monoclinic Ta2NbW2Mo4(100) surface (space group C2/m, monoclinic), 19.3 Å thick by DFT (PBEsol) -> surface energy per unit area 3.56 J/m²
Cu2NiO3 (space group Pmmn), (100) surface, 7.9 Å film by DFT (PBEsol) (remark: not the ground state; doubtful) -> work function φ 4.98 eV
orthorhombic BaRu2O6(100) surface (space group Pbam, orthorhombic), 6.0 Å thick by r2SCAN+D3(BJ)-ATM -> work function φ 4.17 eV
trigonal GeSi7C7Sn (space group P3m1, trigonal), aluminum-for-silicon substitution (site 4 of 7), substitution level 1/21 by DFT (r2SCAN) -> energy of substitution -1.71 eV
monoclinic SnGe6STe6 (space group Cm, monoclinic), neutral germanium vacancy (site 5 of 6), pure-element reservoirs, 42-atom supercell by MACE-MPA-0 (machine-learned potential) -> energy of formation -0.07 eV
hexagonal Nb2CoNi3(10-10) surface (space group P63/mmc, hexagonal), 8.2 Å thick by DFT (r2SCAN) (remark: doubtful) -> work function φ 4.27 eV
Pb2TiNbO6 (space group Fm-3m) by DFT (r2SCAN) -> density of states N(E) averaged over approximately EF ± 0.4 eV 0.259 states/eV per atom
Nb4InC2P (space group P-6m2), (11-20) surface, 4.8 Å film by DFT (r2SCAN) -> surface energy per unit area 2.32 J/m²